Simulation summary

Compound; Case; Method; Remark; Result
aqueous cleavage of the Si-O bond of Si(CH3)(OH)2-OSiH3 (a cluster model of a low-k organosilicate) by water (helped by acetic acid); 3 additional explicit water molecules, 1 M etchant, associative mechanism; LC-ωPBE-D3(BJ)/SMD//B3LYP-D4; this method missed its lab check; "maximum Gibbs energy rise from the reactants or any minimum to a later transition state at 25 °C 91.0 kJ mol⁻¹; base-10 logarithm of the per-bond Eyring rate in s⁻¹ at 25 °C and an etchant concentration of 1 mol L⁻¹ -3.1"
the aqueous cleavage of the Si-O bond of Si(OH)3-OC2H5 (a cluster model of deposited SiO2) by water; 3 further explicit waters, in pure water, associative path; r2SCAN-D4/SMD//B3LYP-D4; this method missed its lab check; "maximum Gibbs energy rise from the reactants or any minimum to a later transition state at 25 °C 80.3 kJ mol⁻¹; log10 of the pseudo-first-order Eyring rate constant per bond in s⁻¹ at 25 °C in pure water -1.3"
aqueous cleavage of the Si-N bond of Si(OPO(OH)2)(OH)2-NHSiH3 (a cluster model of nitride in phosphoric acid) by HF with H3PO4; 3 extra explicit H2O, [preassociated etchant] = 1 M, associative mechanism; PBE0-D3(BJ)/SMD//B3LYP-D4; "this method missed its lab check; ωB97M-V's Si-N barriers are far below those from measured etch rates"; "effective activation Gibbs energy at 25 °C (maximum rise above the lowest preceding minimum, reactants and off-path minima included) 57.3 kJ mol⁻¹; log10 of the Eyring rate constant per bond (s⁻¹) at 25 °C and 1 M preassociated etchant 2.8"
aqueous-phase hydrolysis of the Si-O linkage by H3O⁺ in the SiF3-OSiH3 cluster representing SiO2; 1 extra explicit H2O, 1 M etchant, associative mechanism; LC-ωPBE-D3(BJ)/SMD//B3LYP-D4; "this method missed its lab check; with so few waters the barrier may be far off"; "maximum Gibbs energy rise from the reactants or any minimum to a later transition state at 25 °C 107.4 kJ mol⁻¹; base-10 logarithm of the per-bond Eyring rate in s⁻¹ at 25 °C and an etchant concentration of 1 mol L⁻¹ -6.0"
the aqueous oxidation of the Ge-Ge bond of Ge(OH)F2-GeH3 (a cluster model of germanium) by peracetic acid; 3 further explicit waters, etchant at 1 mol/L, an alternative to the lowest path found, multistep oxidation; ωB97M-V/C-PCM//B3LYP-D4; "this method missed its lab check; probably too high, as this functional overestimates saddles with a long O-O bond; ωB97M-V's barriers for Ge and SiGe are far above those from measured etch rates"; maximum Gibbs energy rise from the reactants or any minimum to a later transition state at 25 °C 90.6 kJ mol⁻¹
the aqueous cleavage of the Si-O bond of SiF3-OSn(OH)3 (a cluster model of a silicate of Sn) by OH⁻; 3 further explicit waters, etchant at 1 mol/L, associative path; r2SCAN-D4/SMD//B3LYP-D4; "this method missed its lab check; the metal has fewer neighbors than in many solids, so may react far more easily than its film; the metal may hold too few waters; forms with a further bridge, which can be much lower, were left out"; "maximum Gibbs energy rise from the reactants or any minimum to a later transition state at 25 °C 27.1 kJ mol⁻¹; base-10 logarithm of the per-bond Eyring rate in s⁻¹ at 25 °C and an etchant concentration of 1 mol L⁻¹ 8.1"
attack of F⁻(aq) that cleaves the Sn–O linkage in Sn(OH)3–OSi(OH)3 (a molecular model of tin silicate); with 3 extra explicit water molecules and 1 M etchant, route where the new group first attaches to the metal; LC-ωPBE-D3(BJ)/SMD//B3LYP-D4; "this method missed its lab check; the metal has fewer neighbors than in many solids, so may react far more easily than its film; the metal may hold too few waters; ωB97M-V's barriers on metals are below measured ones; forms with a further bridge, which can be much lower, were left out"; "maximum Gibbs energy rise from the reactants or any minimum to a later transition state at 25 °C 43.1 kJ mol⁻¹; base-10 logarithm of the per-bond Eyring rate in s⁻¹ at 25 °C and an etchant concentration of 1 mol L⁻¹ 5.2"
reaction of the F⁻ anion with Si(OH)2F–OSiH3 (model compound for SiO2) that cleaves the Si–O linkage in water; 2 additional explicit water molecules, 1 M etchant, associative mechanism; DLPNO-CCSD(T)/CBS//B3LYP-D4 plus ωB97M-V/SMD solvation; this method missed its lab check; "maximum Gibbs energy rise from the reactants or any minimum to a later transition state at 25 °C 54.5 kJ mol⁻¹; base-10 logarithm of the per-bond Eyring rate in s⁻¹ at 25 °C and an etchant concentration of 1 mol L⁻¹ 3.2"